Computed values

At the HSE06 level, Mg3Y2Co2 (Cmmm) (shear strain of +3.6% between the [100] and [010] directions) shows a density of states N(E) averaged over approximately EF ± 0.2 eV of 0.339 states/eV per atom, an energy difference ΔE with respect to the unstrained lattice of 3.036 meV per atom and a σ_shear of 1.144 GPa. At the rVV10 level, CSe2 (Pnma) (at p = 4 GPa) shows an atomic volume of 23 Å³ per atom.